Simulation summary

According to RPBE, diffusion of fluorine atoms through the body-centred cubic molybdenum lattice (remark: the same calculation in r2SCAN missed its lab check) has a migration barrier of the interstitial F of 0.21 eV.

According to DFT (PBEsol), diffusion of fluorine atoms through the body-centred cubic tungsten lattice (remark: the same calculation in r2SCAN missed its lab check) has a migration barrier of the interstitial F of 0.36 eV.